First-principles data

| Formula | Space group | Case | Theory | Result |
|---|---|---|---|---|
| Na2H6SeSO10 | P1, No. 1 | neutral point defect V_Na (site 1 of 2), 40-atom cell, from the pure elements | DFT (PBEsol) | formation energy E_f 5.79 eV |
| ordered Hf0.5Ti0.5O2 (001) surface | C2/m, No. 12 | 14.5 Å film | DFT (PBEsol) | electron affinity (EA) 3.93 eV |